Simulation summary

* magnesium hexafluorotitanate (R-3), zirconium incorporated on the titanium sublattice (Zr_Ti), 1-in-4 replacement: HSE (remark: doubtful: it includes the strain energy of another functional's geometry) substitution energy E_sub -1.48 eV
* BeZnGe2As4 (I-42m), Sn substituting for As, 1 in 16: GGA-PBEsol (remark: doubtful) substitution energy E_sub 1.04 eV